According to DFT (PBEsol), wurtzite AlN with In on 16.7% of the cation sites ((0001) film at +2% biaxial strain, one quasi-random Al40In8N48 cell, lowest unconstrained path found for polarization reversal in 48 formula units) (remark: not checked against measurements) has a switching barrier of 81.7 meV per formula unit.
According to HSE06 on r²SCAN+rVV10 geometries, boron-doped wurtzite Al₀.₇₅Sc₀.₂₅N (8.33% of cation sites) ((0001) film at -2% biaxial strain, one quasi-random Al32Sc12B4N48 cell, uniform polarization reversal through the layered hexagonal structure) (remark: not checked against measurements) has a switching barrier of 296.2 meV per formula unit.